When a (010) slab of O7Sc2Zr2 (space group C2/m) (slab thickness = 4.4 Å) is calculated with rigid-ion Morse (force field), the surface formation energy is 1.28 J/m^2.
We ran DFT (r2SCAN) on Ge2Sc2Te5 (space group Cm) (remark: doubtful) and found that its effective mass of electrons is 0.79 m0.
When a (110) slab of CuNi2Ru2 (space group I4/mmm) (slab thickness = 3.7 Å) is calculated with BEEF-vdW (remark: doubtful: it includes the strain energy of another functional's geometry), the surface formation energy is 2.37 J/m^2.
We ran DFT (r2SCAN) on the (11-20) surface of ScAu2AgGa2 (space group P-3m1) (6.7 Å film) and found that its electronic density of states near the Fermi level (within about 0.2 eV) is 0.516 states/eV per atom.
We ran DFT (r2SCAN) on a (100) slab of CuIrMg3 (space group Cmcm) (slab thickness = 4.4 Å) (remark: doubtful) and found that its electronic density of states near the Fermi level (within about 0.2 eV) is 0.568 states/eV per atom.
When the neutral Al(i) defect in Al6IrLa (space group P4/mmm) (32 atoms per supercell) is calculated with DFT (r2SCAN), the largest host-atom relaxation distance is 0.142 angstrom.
When a (10-10) slab of O3-LiMoO2 (slab thickness = 6.4 Å) is calculated with hybrid DFT (HSE06), the work function Φ is 4.02 eV.
We ran DFT (r2SCAN) on Cu substituting for Fe (16-fold site) in HfFe5 (space group F-43m) (1 in 20) and found that its electronic density of states near the Fermi level (within about 0.4 eV) is 0.549 states/eV per atom, its spin polarization ratio near the Fermi energy is -38.92 %, its total magnetic moment per cell is 43.45 Bohr magnetons and its largest on-site spin moment is 3.034 Bohr magnetons.
We ran PET-OMAD-S (machine-learned potential) on CdK2SiTe4 (space group I-42m) and found that its formation energy is -0.58 eV per atom.
When a (11-20) slab of AgBaBi (space group P-6m2) (slab thickness = 9.7 Å) is calculated with DFT (r2SCAN), the nearest-neighbor distance averaged over all atoms is 2.998 angstrom, the film thickness t from the outermost nuclear positions is 7.551 angstrom and the min. internuclear distance is 2.740 angstrom.
When Nb2O8Sr3 (space group R-3m) is calculated with SevenNet-0 (machine-learned potential), the cell volume per atom is 16.4 Å^3/atom.
We ran hybrid DFT (HSE06) on a (110) slab of Al2CoTa (space group P4/mmm) (slab thickness = 8.0 Å) and found that its theoretical band gap is 0.00 eV.
We ran DFT (r2SCAN) on a (0001) slab of In3Ir2 (space group P-3m1) (slab thickness = 22.0 Å) and found that its work function Φ is 4.36 eV.
We ran DFT (PBEsol) on Rh3SiY2 (space group P63/mmc) and found that its electronic density of states near the Fermi level (within about 0.4 eV) is 0.510 states/eV per atom, its G_H is 68.94 GPa, its aggregate Young's modulus Y (VRH) is 180.4 GPa, its elastic tensor component C11 is 281.9 GPa, its elastic tensor component C12 is 81.39 GPa and its elastic tensor component C13 is 104.5 GPa.
When the neutral V(Sb) defect in CNb2Sb (space group R-3m) (28-atom cell, chemical potentials of the pure elements) is calculated with DFT (PBEsol), the defect formation energy is 2.08 eV.
When a (10-10) slab of N3Sc2Zr (space group P-3m1) (slab thickness = 11.0 Å) is calculated with hybrid DFT (HSE06), the electronic density of states near the Fermi level (within about 0.2 eV) is 0.128 states/eV per atom.
We ran r²SCAN+SOC on the (100) surface of Cs2GeF2Cl4 (space group I4/mmm) (7.0 Å film) (remark: doubtful: it includes the strain energy of another functional's geometry) and found that its surface formation energy is 0.10 J/m^2.
When the Na(Zr) defect in PdPtZr6 (space group Pm-3) (1 in every 24 substituted) is calculated with OFR2 (remark: doubtful: it includes the strain energy of another functional's geometry), the substitutional energy is 2.24 eV.
When a neutral Sr vacancy in SrFe2P4 (space group I4/mmm) (28-atom cell, from the pure elements) is calculated with PET-OMat-S (machine-learned potential), the defect formation energy is 3.22 eV.
When Ni3RuTi4 (space group P4/mmm) is calculated with AM05, the electronic density of states near the Fermi level (within about 0.4 eV) is 1.218 states/eV per atom.
We ran MS-PBEl on the (010) surface of AgHg2InS4 (space group Cm) (10.3 Å film) (remark: doubtful: it includes the strain energy of another functional's geometry) and found that its surface formation energy is 0.11 J/m^2.
We ran DFT (PBEsol) on a (110)-cut slab of Al3CuFe2 (film thickness ~8 Å) and found that its a-axis lattice constant is 4.100 angstrom, its lattice constant b is 8.476 angstrom, its nearest-neighbor distance averaged over all atoms is 2.464 angstrom and its vertical height h between the lowest and highest atoms is 6.437 angstrom.
We ran r²SCAN+SOC on a (001) slab of Ge2Hf2NbTa (space group Immm) (slab thickness = 7.3 Å) and found that its work function Φ is 3.25 eV.
We ran TM on AgBiSr2 (space group Fm-3m) (remark: doubtful: it includes the strain energy of another functional's geometry) and found that its formation energy is -0.59 eV per atom.
We ran hybrid DFT (HSE06) on a (010) slab of Cu2Se3Si (space group Cc) (slab thickness = 11.6 Å) and found that its electron affinity χ is 4.72 eV.
We ran DFT (PBEsol) on the Mn(Sc) defect in 2H-CuO2Sc (space group P63/mmc) (1 in every 8 substituted) and found that its total magnetic moment per cell is 3.999 Bohr magnetons and its largest on-site spin moment is 3.651 Bohr magnetons.
When the neutral V(Hg) defect (site 2 of 2) in Cd4Hg2Se3Te3 (space group Pm) (24-atom cell, chemical potentials of the pure elements) is calculated with MACE-MPA-0 (machine-learned potential), the defect formation energy is 0.94 eV.
When the Zn(In) defect (11-fold site) in Cu2In3 (space group P-3m1) (1 in every 18 substituted) is calculated with N12 (remark: doubtful: it includes the strain energy of another functional's geometry), the substitutional energy is -0.05 eV.
When the (11-20) surface of Mg2CdHgTe4 (space group P3m1) (6.9 Å film) is calculated with vdW-DF2, the theoretical band gap is 1.94 eV.
When the Sn(Ti) defect in LiNbO3-type magnesium metatitanate (1 in every 8 substituted) is calculated with hybrid DFT (HSE06), the theoretical max. energy gap near E_F is 5.208 eV and the theoretical occupied-unoccupied gap is 5.208 eV. As measured, undoped MgTiO3 (R-3) has a band gap of 3.7 eV (298 K).
We ran HISS on a (100) slab of Pd3Se2 (space group Cmcm) (slab thickness = 7.1 Å) (remark: doubtful: it includes the strain energy of another functional's geometry) and found that its surface formation energy is 0.52 J/m^2.
When a (110) slab of CsCl-type cesium hydride (slab thickness = 15.8 Å) is calculated with DFT (r2SCAN), the ionization energy is 3.03 eV.